Simulation summary

When the (100) surface of Tl2PdAs4Se8 [P-1] is calculated with r2SCAN+rVV10, the E$_{surf}$ is 0.23 J/m^2.
We ran r2SCAN+U on Sr$_{2}$CoSbO$_{6}$ [P-1] and found that its average volume per atom is 12.4 A^3/atom.